First-principles data

HSE06 predicts that cubic LiRbTe (F-43m) has a volume per atom of 40 A^3/atom.